| crystal | symmetry | system | method | mean distance from S to 4 Si neighbours (for the defect's S) [Å] |
|---|---|---|---|---|
| 4H-SiC | P6₃mc, no. 186 | S_C, 4H structure, net charge +2, C3v-symmetric geometry | RPBE at r2SCAN's lattice | 2.184 |